Computed values

crystal & symmetry & observed & method & result \\
\hline
monoclinic ordered Hf$_{0.5}$Ti$_{0.5}$S$_{2}$ & C2/m, #12 & - & r2SCAN+rVV10 & hole density of states mass 2.8 m_e; effective density of valence states at 300 K 1.2e+20 per cm³; distance to the next valence band 0.01 eV \\
GeVS2 & P63/mmc & - & r2SCAN & permittivity at 633 nm (ε1) 5.0; permittivity at 633 nm (ε2) 17 \\
triclinic CaNi$_{2}$(P$_{2}$O$_{7}$)$_{2}$ & P1, #1 & - & r2SCAN+U & bulk over shear modulus 1.79; longitudinal sound speed 5.93 km/s; transverse sound speed 3.35 km/s; mean sound speed 3.73 km/s; Debye temperature 488 K; minimum lattice thermal conductivity 1.4 W/(m K) \\
CrNi12In3 & P4/mmm & - & r2SCAN & nearest neighbours (Cr–Ni) 2.47 Å; nearest neighbours (Ni–Ni) 2.47 Å; nearest neighbours (Ni–In) 2.59 Å \\
tetragonal LaSc$_{2}$Pd & P4/mmm, #123 & - & r2SCAN & mean Bader basin volume (La) 34.4 Å³; mean Bader basin volume (Sc) 15.5 Å³; mean Bader basin volume (Pd) 30.0 Å³ \\
tetragonal Zr$_{2}$SnSb$_{2}$ & P4/mbm, #127 & - & r2SCAN & reflectance (450 nm) 50 %; reflectance (550 nm) 47 %; reflectance (633 nm) 51 %; reflectance (650 nm) 51 % \\
monoclinic AgCdBr$_{3}$ & P2$_{1}$/m, #11 & - & r2SCAN+rVV10 & nearest neighbours (Cd–Br) 2.72 Å; nearest neighbours (Ag–Br) 2.77 Å \\
Bi2CuO4 & I4cm & Bi2CuO4 (P4/ncc): ordered moment 0.63 μB (for Cu, very low temperature) & HSE06 & sizes of the largest moments within atomic spheres (Cu) 0.70 μB \\